DFT results

r2SCAN+rVV10 predicts that C₁₂H₁₄Cl₂N₂O₈ (space group P-1, no. 2) has a C 2p electron count per atom (filled states) of 2.9, a centroid of the occupied C 2p PDOS (E_VBM = 0) of -4.52 eV, a H 1s electron count per atom (filled states) of 0.7, a centroid of the occupied H 1s PDOS (E_VBM = 0) of -5.30 eV, an O 2p electron count per atom (filled states) of 4.7 and a centroid of the occupied O 2p PDOS (E_VBM = 0) of -2.43 eV.